Calculated properties

At the r²SCAN+rVV10 level, CsRbSnSe2S (C2/m) shows a volume of 36 Å³/atom.
At the r²SCAN+rVV10 level, Cl$_{5}$FRb$_{2}$Si (I4mm, #107) shows a Rb 4p electron count per atom (filled states) of 6.0, a barycentre of the filled part of the Rb 4p band referenced to the valence band edge E$_{v}$ of -8.59 eV, a Si 3p electron count per atom (filled states) of 1.1, a barycentre of the filled part of the Si 3p band referenced to the valence band edge E$_{v}$ of -4.28 eV, a Cl 3p electron count per atom (filled states) of 5.5 and a barycentre of the filled part of the Cl 3p band referenced to the valence band edge E$_{v}$ of -1.59 eV.